crystal; case; theory; remark; E_TS − E_IS, with the adsorbed reactant as initial state [eV]
reaction Ru(Me-amd)2* → Ru(Me-amd)* + Me-amd* on Ru(0001); Me-amd: N,N'-dimethylacetamidinate; rev-vdW-DF2; this method missed its lab check; 0.80